Compound; Symmetry; Functional; Remark; Top optical phonon [cm⁻¹]
tetragonal Ag2BeGeSe4; I-4, tetragonal; r²SCAN; without LO-TO splitting; 463